Simulation summary

orthorhombic ordered In2Se0.5S0.5 in #38 by HSE12s => V/N 26 Å³/atom
trigonal Mg2CaSe3 in #164 by r2SCAN => average electron effective mass 0.42 mₑ